formula & symmetry & measured & method & result \\
\hline
WIrRu2O8 & P2/m & - & DFT-PBE & density ρ 8.861 g/cm^3; mean nearest-neighbor separation 1.960 angstrom; a-axis length 4.609 angstrom; b lattice parameter 3.086 angstrom; unit cell dimension c 9.305 angstrom; lattice angle β of the conventional cell 90.69 ° \\
Sn$_{3}$SiC$_{4}$ & P-43m & - & DFT-r2SCAN & density ρ 6.214 g/cm^3; mean nearest-neighbor separation 2.022 angstrom; a-axis length 4.870 angstrom; average distance d$_{avg}$ from Sn to the 4 nearest atoms 2.175 angstrom; average distance d$_{avg}$ from Si to the 4 nearest atoms 1.930 angstrom \\
Al$_{8}$AsP$_{7}$ & P3m1 & - & DFT-PBEsol & density ρ 2.538 g/cm^3; mean nearest-neighbor separation 2.372 angstrom; a-axis length 7.759 angstrom; unit cell dimension c 6.368 angstrom; average distance d$_{avg}$ from As to the 4 nearest atoms 2.436 angstrom; average distance d$_{avg}$ from P to the 4 nearest atoms 2.372 angstrom \\
TaNb$_{3}$N$_{4}$O$_{4}$ & Cm & - & DFT-PBE & density ρ 5.851 g/cm^3; mean nearest-neighbor separation 1.943 angstrom; a-axis length 13.13 angstrom; b lattice parameter 3.877 angstrom; unit cell dimension c 6.785 angstrom; lattice angle β of the conventional cell 107.8 ° \\
Fe$_{6}$Sn$_{3}$SiGe$_{2}$ & P3m1 & - & DFT-PBEsol & density ρ 7.861 g/cm^3; mean nearest-neighbor separation 2.468 angstrom; a-axis length 5.053 angstrom; unit cell dimension c 8.261 angstrom; average distance d$_{avg}$ from Ge to the 6 nearest atoms 2.520 angstrom; average distance d$_{avg}$ from Si to the 6 nearest atoms 2.468 angstrom \\
NbSeS & P-1 & - & PBE+D3(BJ) & density ρ 5.697 g/cm^3; mean nearest-neighbor separation 2.505 angstrom; average distance d$_{avg}$ from Nb to the 6 nearest atoms 2.531 angstrom \\
K$_{2}$TaNbO$_{6}$ & Fm-3m & - & DFT-PBE & density ρ 5.696 g/cm^3; mean nearest-neighbor separation 2.180 angstrom; a-axis length 8.054 angstrom; average distance d$_{avg}$ from Ta to the 6 nearest atoms 2.015 angstrom; average distance d$_{avg}$ from Nb to the 6 nearest atoms 2.012 angstrom \\
HfGeSn$_{2}$O$_{8}$ & I-4m2 & - & DFT-r2SCAN & density ρ 6.953 g/cm^3; mean nearest-neighbor separation 1.926 angstrom; a-axis length 6.475 angstrom; unit cell dimension c 7.025 angstrom; average distance d$_{avg}$ from Sn to the 4 nearest atoms 1.945 angstrom \\
ZrVS4 & Pc & - & DFT-PBEsol & density ρ 4.276 g/cm^3; mean nearest-neighbor separation 2.397 angstrom; a-axis length 5.857 angstrom; b lattice parameter 6.145 angstrom; unit cell dimension c 5.838 angstrom; lattice angle β of the conventional cell 91.67 ° \\
Na$_{3}$LiCu$_{4}$O$_{4}$ & Imm2 & - & DFT-PBEsol & density ρ 3.862 g/cm^3; mean nearest-neighbor separation 1.955 angstrom; a-axis length 4.616 angstrom; b lattice parameter 8.451 angstrom; unit cell dimension c 8.689 angstrom; average distance d$_{avg}$ from Li to the 4 nearest atoms 2.200 angstrom \\
Si6Ge5C & C2 & - & DFT-PBEsol & density ρ 3.976 g/cm^3; mean nearest-neighbor separation 2.204 angstrom; a-axis length 5.339 angstrom; b lattice parameter 15.91 angstrom; unit cell dimension c 5.345 angstrom; lattice angle β of the conventional cell 90.17 ° \\
PtSeS & P2$_{1}$/c & - & DFT-PBEsol & density ρ 7.950 g/cm^3; mean nearest-neighbor separation 2.303 angstrom; a-axis length 8.210 angstrom; b lattice parameter 5.515 angstrom; unit cell dimension c 5.660 angstrom; lattice angle β of the conventional cell 93.62 ° \\
HfTi$_{3}$N$_{4}$ & Cmmm & - & DFT-r2SCAN & density ρ 7.756 g/cm^3; mean nearest-neighbor separation 2.133 angstrom; a-axis length 6.128 angstrom; b lattice parameter 12.24 angstrom; unit cell dimension c 4.318 angstrom; average distance d$_{avg}$ from Hf to the 6 nearest atoms 2.170 angstrom \\
In2CS & R3m & - & DFT-PBE & density ρ 5.310 g/cm^3; mean nearest-neighbor separation 2.293 angstrom; average distance d$_{avg}$ from S to the 4 nearest atoms 2.630 angstrom \\
Ba3SrZr2Sn2O12 & I4mm & - & DFT-PBEsol & density ρ 6.513 g/cm^3; mean nearest-neighbor separation 2.223 angstrom; a-axis length 5.869 angstrom; unit cell dimension c 16.46 angstrom; average distance d$_{avg}$ from Ba to the 12 nearest atoms 2.933 angstrom; average distance d$_{avg}$ from Sr to the 12 nearest atoms 2.905 angstrom \\
Tl$_{2}$Ga$_{2}$SeS$_{3}$ & Pma2 & - & DFT-PBEsol & density ρ 6.378 g/cm^3; mean nearest-neighbor separation 2.539 angstrom; a-axis length 6.239 angstrom; b lattice parameter 7.768 angstrom; unit cell dimension c 7.772 angstrom; average distance d$_{avg}$ from S to the 2 nearest atoms 2.328 angstrom \\
BaSr3Sc2Nb2O12 & P4mm & - & DFT-PBE & density ρ 5.227 g/cm^3; mean nearest-neighbor separation 2.155 angstrom; a-axis length 5.784 angstrom; unit cell dimension c 8.242 angstrom; average distance d$_{avg}$ from Ba to the 12 nearest atoms 2.924 angstrom; average distance d$_{avg}$ from Sr to the 12 nearest atoms 2.904 angstrom \\
BaPbHf$_{2}$O$_{6}$ & I4mm & - & DFT (LDA) & density ρ 9.560 g/cm^3; mean nearest-neighbor separation 2.162 angstrom; a-axis length 5.796 angstrom; unit cell dimension c 8.248 angstrom; average distance d$_{avg}$ from Hf to the 6 nearest atoms 2.058 angstrom \\
ScGaN$_{2}$ & P4/mmm & - & DFT-PBE & density ρ 5.472 g/cm^3; mean nearest-neighbor separation 2.206 angstrom; average distance d$_{avg}$ from Sc to the 6 nearest atoms 2.212 angstrom; average distance d$_{avg}$ from Ga to the 6 nearest atoms 2.212 angstrom \\
Fe2P-type Pt$_{2}$Ge & P-62m & a = 6.68, c = 3.53 Å (Fe2P type) & DFT-r2SCAN & density ρ 16.53 g/cm^3; mean nearest-neighbor separation 2.485 angstrom; a-axis length 6.724 angstrom; unit cell dimension c 3.561 angstrom; average distance d$_{avg}$ from Ge to the 3 nearest atoms 2.472 angstrom \\
Ca$_{4}$Si$_{5}$Ge$_{3}$ & R3m & - & DFT-r2SCAN & density ρ 3.125 g/cm^3; mean nearest-neighbor separation 2.658 angstrom; a-axis length 7.770 angstrom; unit cell dimension c 15.81 angstrom; average distance d$_{avg}$ from Si to the 3 nearest atoms 2.452 angstrom; average distance d$_{avg}$ from Ge to the 3 nearest atoms 2.473 angstrom \\
AlInSb$_{2}$ & P-4m2 & - & DFT-PBEsol & density ρ 5.026 g/cm^3; mean nearest-neighbor separation 2.716 angstrom; average distance d$_{avg}$ from Al to the 4 nearest atoms 2.687 angstrom; average distance d$_{avg}$ from In to the 4 nearest atoms 2.805 angstrom \\
Al5InAs6 & P31m & - & DFT-PBEsol & density ρ 4.085 g/cm^3; mean nearest-neighbor separation 2.469 angstrom; a-axis length 7.018 angstrom; unit cell dimension c 6.663 angstrom; average distance d$_{avg}$ from In to the 4 nearest atoms 2.622 angstrom; average distance d$_{avg}$ from Al to the 4 nearest atoms 2.462 angstrom \\
Lu$_{2}$TaNbO$_{8}$ & I-4m2 & - & DFT-r2SCAN & density ρ 7.362 g/cm^3; mean nearest-neighbor separation 1.909 angstrom; a-axis length 7.159 angstrom; unit cell dimension c 6.617 angstrom; average distance d$_{avg}$ from Nb to the 4 nearest atoms 1.842 angstrom; average distance d$_{avg}$ from Ta to the 4 nearest atoms 1.849 angstrom \\
AlGa$_{5}$As$_{6}$ & P31m & - & DFT-PBEsol & density ρ 4.965 g/cm^3; mean nearest-neighbor separation 2.459 angstrom; a-axis length 6.946 angstrom; unit cell dimension c 6.606 angstrom; average distance d$_{avg}$ from Ga to the 4 nearest atoms 2.464 angstrom; average distance d$_{avg}$ from Al to the 4 nearest atoms 2.459 angstrom \\
LuScSi$_{2}$O$_{7}$ & C2 & - & DFT-PBEsol & density ρ 4.888 g/cm^3; mean nearest-neighbor separation 1.728 angstrom; a-axis length 6.625 angstrom; b lattice parameter 8.645 angstrom; unit cell dimension c 4.707 angstrom; lattice angle β of the conventional cell 102.0 ° \\
InGa$_{5}$Al$_{4}$Sb$_{10}$ & Pm & - & DFT-PBEsol & density ρ 5.046 g/cm^3; mean nearest-neighbor separation 2.659 angstrom; a-axis length 7.550 angstrom; b lattice parameter 4.384 angstrom; unit cell dimension c 17.96 angstrom; lattice angle β of the conventional cell 97.93 ° \\
Ba2Pb2Zr3NbO12 & I4mm & - & DFT-PBEsol & density ρ 7.310 g/cm^3; mean nearest-neighbor separation 2.207 angstrom; a-axis length 5.855 angstrom; unit cell dimension c 16.53 angstrom; average distance d$_{avg}$ from Nb to the 6 nearest atoms 2.021 angstrom; average distance d$_{avg}$ from Zr to the 6 nearest atoms 2.085 angstrom \\
In$_{2}$Ga$_{2}$Te$_{3}$Se & Fmm2 & - & DFT-PBEsol & density ρ 6.245 g/cm^3; mean nearest-neighbor separation 2.732 angstrom; a-axis length 6.571 angstrom; b lattice parameter 11.53 angstrom; unit cell dimension c 11.66 angstrom; average distance d$_{avg}$ from Se to the 2 nearest atoms 2.442 angstrom \\
MgZnCd8Se10 & Pm & - & DFT-PBE & density ρ 5.114 g/cm^3; mean nearest-neighbor separation 2.633 angstrom; a-axis length 7.512 angstrom; b lattice parameter 4.340 angstrom; unit cell dimension c 17.89 angstrom; lattice angle β of the conventional cell 98.05 ° \\
Cr3Si-type Mo$_{3}$Pt & - & a = 4.989 Å (A15) & DFT-PBEsol & density ρ 13.16 g/cm^3; mean nearest-neighbor separation 2.552 angstrom; a-axis length 4.957 angstrom; average distance d$_{avg}$ from Pt to the 12 nearest atoms 2.771 angstrom \\
CsKH$_{6}$SnO$_{6}$ & R3 & - & DFT-PBE & density ρ 3.532 g/cm^3; mean nearest-neighbor separation 1.317 angstrom; a-axis length 7.198 angstrom; unit cell dimension c 12.35 angstrom; average distance d$_{avg}$ from K to the 6 nearest atoms 2.890 angstrom; average distance d$_{avg}$ from Cs to the 6 nearest atoms 2.914 angstrom \\